First-principles data

[MVS] Sb2Te2O7 (C2/m, #12): calculated energy gap = 3.01 eV
[r2SCAN+SOC] CaZn2Si2 (I4/mmm, #139), point defect Al_Si, substitution level 1/10 (remark: doubtful: it includes the strain energy of another functional's geometry): substitution energy E_sub = 0.00 eV